Simulation summary

When YbCuBi (P63mc) is calculated with r2SCAN + SOC (remark: The undoped crystal's own electrons and holes change the coefficient by 10 μV/K or more up to 10²¹ per cm³ at 300 K, up to 10²¹ at 600 K and up to 10²¹ at 900 K, and the second set's often at heavier doping and lower temperature too. Those values, of which some even have their sign reversed, hang on the overlap, and on giving electrons and holes the same relaxation time. r2SCAN can close a real gap. HSE06 gives these bands no gap), the intrinsic Seebeck coefficient along the a axis at 300 K is -58 μV/K, the intrinsic Seebeck coefficient along the a axis at 600 K is -71 μV/K, the intrinsic Seebeck coefficient along the a axis at 900 K is -71 μV/K, the Seebeck coefficient Sc of the undoped material at 300 K is -38 μV/K, the Seebeck coefficient Sc of the undoped material at 600 K is -64 μV/K and the Seebeck coefficient Sc of the undoped material at 900 K is -81 μV/K. When mobile electrons in cubic perovskite RbPbCl₃ (No. 221) is calculated with HSE06 + SOC, the thermopower at 600 K for a doping level of 1e+18 cm⁻³ is -378 μV/K, the thermopower at 600 K for a doping level of 1e+19 cm⁻³ is -192 μV/K and the thermopower at 600 K for a doping level of 1e+20 cm⁻³ is -69 μV/K. When electrons in Sr5Ta4O15 (P-3m1) is calculated with r2SCAN + SOC, the (S²σ/τ)_max at T = 300 K subject to abs(S) ≥ 100 μV/K is 4.3 ×10¹⁰ W/(m K² s). We ran r2SCAN on SiTe2 (I-42d) and found that its n (E ⊥ c) is 2.861 and its nc is 2.837.